| compound | symmetry | system | method | average outward relaxation of the first-neighbor shell around the defect [Å] | maximum host-atom displacement Δr_max [Å] |
|---|---|---|---|---|---|
| KNa2AsI6 | R3 | neutral K vacancy, 40-atom cell | r²SCAN | -0.144 | 0.255 |
| TaTi₂B₆ | P-31m, #162 | neutral tantalum-on-titanium antisite defect, calculated in a cell of 54 atoms | r²SCAN | 0.019 | 0.020 |
| TiCs₂P₂ | Ibam, #72 | neutral cesium-site vacancy, calculated in a cell of 30 atoms | r²SCAN | -0.067 | 0.503 |
| Sn₂Rh₂Cu | Pmma, #51 | neutral rhodium-site vacancy (10-fold site), calculated in a cell of 30 atoms | r²SCAN | -0.044 | 0.116 |